Simulation summary

We ran RPBE on self-diffusion within the plane of the (20$\bar{2}$1)[1$\bar{2}$10] symmetric tilt grain boundary of Ru (hcp) (remark: the same calculation in r2SCAN missed its lab check) and found that its Ru vacancy formation energy is 1.74 eV and its SIA formation energy of Ru is 4.35 eV.
We ran RPBE+D4 on Ru self-diffusion along the coincidence interface of Ru(0001) with two sheets of graphene (matched at 13:16 surface cells, rotated by 13.9°, graphene strained by -1% and -1%) (remark: the same calculation in r2SCAN missed its lab check; an idealized interface; its dispersion energy is unsure; not relaxed in its magnetic state) and found that its Ru vacancy formation energy is 1.32 eV.
When Ru self-diffusion along the coincidence interface of Ru(0001) with Si-terminated 3C-SiC(111) (matched at 4:3 surface cells, rotated by 30°, SiC strained by 1.4% and 1.4%) is calculated with RPBE (remark: the same calculation in r2SCAN missed its lab check; an idealized interface), the Ru vacancy formation energy is 1.86 eV and the SIA formation energy of Ru is 2.93 eV.
When Ru self-diffusion along the coincidence interface of Ru(0001) with Ta-terminated WC-type TaN(0001) (matched at 16:13 surface cells, rotated by 13.9°, TaN strained by 2.2% and 2.2%) is calculated with RPBE (remark: the same calculation in r2SCAN missed its lab check; an idealized interface), the Ru vacancy formation energy is 1.34 eV and the SIA formation energy of Ru is 4.13 eV.